When a (0001)-oriented CTe2Zr2 surface (P-3m1, #164) is calculated with DFT-r2SCAN, the surface energy is 0.0 J m-2.